When the etch step HF(g) → F (on 3 Zn) + H (on 1 O), with the surface's O-Zn parted (HF splitting its H-F bond, starting over Zn and O) on wurtzite-phase ZnO(10-10) after fluorination, at 11.9 F per nm² (1.34 nm² slab model) is calculated with r2SCAN+rVV10 (remark: not checked against measurements; the surface is metastable, as it has a lower form), the adsorption energy before reaction (negative if bound) is -0.62 eV and the reaction energy (from the separated reactants to the product) is -1.14 eV.